Computed values

## arsenic on the gallium site near the Al2O3/arsenic-terminated In0.5Ga0.5As(001) interface, 5.4 Å into In0.5Ga0.5As from interface 2, lower As-terminated (001) In0.5Ga0.5As against Al2O3, site bonded to 4 As
HSE06 results
remark: one site in one model; this method missed its lab check
ε(+2/+1) − E_VBM, In0.5Ga0.5As: 0.06 eV
E_c − E(+2/+1), In0.5Ga0.5As: 0.46 eV
(+2/+1) charge transition level above the VBM of amorphous Al2O3: 3.64 eV
E_c − E(+2/+1), amorphous Al2O3: 1.79 eV
ε(+1/0) − E_VBM, In0.5Ga0.5As: 0.30 eV
E_c − E(+1/0), In0.5Ga0.5As: 0.22 eV